r²SCAN shifted to the HSE06 gap run on superhydrous phase B (Mg10Si3O18H4) (space group Pnnm, No. 58) finished: zero-frequency electronic refractive index = 1.65, high-frequency dielectric constant = 2.71, index of refraction at 589 nm = 1.66, long-wavelength refractive-index anisotropy = 0.007, 589 nm birefringence = 0.007, Abbe number = 80